DFT results

r²SCAN+rVV10 run on La_Hf + V_O complex at the (100)-plane 180° domain wall in Pca2₁ orthorhombic HfO2, tetragonal distortion in phase across the boundary, polar layers not offset, net charge +1, pair at nonpolar parent coordinates (0, 0, 0) and (0.25, -0.25, -0.25), O site of coordination number 3, 51 Å² of boundary per pair finished: shortest La bond length at the most stable site at the domain wall = 2.26 angstrom, Bader charge of La at its most stable site at the domain wall = 2.11 e, shortest bond distance around La in the more stable domain = 2.27 angstrom, Bader charge of La in its preferred domain = 2.11 e
r²SCAN+rVV10 run on La in place of Hf paired with a vacancy of O at the 180° domain wall on (010) in polar orthorhombic (Pca21) Hf0.5Zr0.5O2, with the tetragonal pattern reversed and the polar layers in register, which is locally Pbca, cations ordered in planes that alternate along c, charge +1, defect at (0, 0, 0) and (0.25, -0.25, 0.25) of the non-polar parent's cell, 3-fold O site, one defect per 53 Å² of wall finished: shortest La bond length at the most stable site at the domain wall = 2.21 angstrom, Bader charge of La at its most stable site at the domain wall = 2.11 e, shortest bond distance around La in the more stable domain = 2.21 angstrom, Bader charge of La in its preferred domain = 2.11 e